Crystal, Space group, Case, Method, Remark, Result, measured
SiH4, C2/c, under 2 GPa pressure, MACE-MPA-0+D3(BJ) (machine-learned potential), doubtful: it relaxed to a cell whose proportions differ from the given one's by over 8%, volume per atom 10.1 Å³ per atom, -
Cd2HgS2Se, Imm2, -, GLLB-SC, -, calculated band gap 1.03 eV, -
BiF3, P63/mmc, under 2.5 GPa pressure, HSE06+BSE, -, EB of the lowest-lying direct exciton 0.783 eV; lowest dipole-allowed exciton energy 6.089 eV; strong-absorption onset (α = 10 μm⁻¹) 5.861 eV; R at 589 nm 12.35 %; RI at 589 nm 2.084, BiF3 (phase not stated) at ambient pressure: refractive index 1.74 (at 589 nm)
GaIn2Zn2Ge, P1, "+1.6% (001) biaxial strain, out-of-plane dimension fixed", PBEsol, -, N(E) within ~0.2 eV of EF 0.339 states/eV per atom; elastic strain energy 4.243 meV per atom; average in-plane stress (σxx + σyy)/2 (tensile > 0) 2.075 GPa, -